As1 P1 Rb2 Si1 (Ima2, orthorhombic), with the lattice vectors of K$_{2}$SiAsP | DFT (r2SCAN) | electron band mass 0.70 m₀
F2 Ge1 O6 P2 (P$\bar{3}$, trigonal) | rev-vdW-DF2 | electron band mass 0.77 m₀
Bi2TeO6 (Aea2), -0.75% biaxial strain in the (001) plane | DFT (PBEsol) | electron band mass 0.46 m₀
C$_{4}$H$_{6}$N$_{4}$O$_{3}$S$_{2}$ (P$\bar{1}$, triclinic), at a pressure of 2 GPa | HSE06+D3(BJ) (remark: doubtful: the cell isn't fully relaxed) | electron band mass 2.30 m₀
Ge1 O4 Sn1 (Cm, monoclinic) | LDA+U | electron band mass 0.22 m₀
Cd3 Pb1 Se2 Te2 (Fmm2, orthorhombic) | hybrid DFT (HSE06) | electron band mass 0.27 m₀
Ba2 Na2 O2 S4 U1 (P$\bar{1}$, triclinic), [001] axis strained by +3.6%, remaining dimensions unchanged | DFT (PBEsol) (remark: doubtful) | electron band mass 6.71 m₀
C$_{4}$H$_{4}$N$_{8}$O$_{2}$ (P2$_{1}$/c, monoclinic), ε_[001] = -2.4%, uniaxial | HSE06+D3 | electron band mass 4.47 m₀